First-principles data

[PET-OMat-S+D3(BJ) (machine-learned potential)] monoclinic aluminum indium selenide (Al3InSe8) [Cm]: formation energy = -0.6 eV/atom
[DFT (PBEsol)] NaAlSi [P63/mmc]: formation energy = 0.0 eV/atom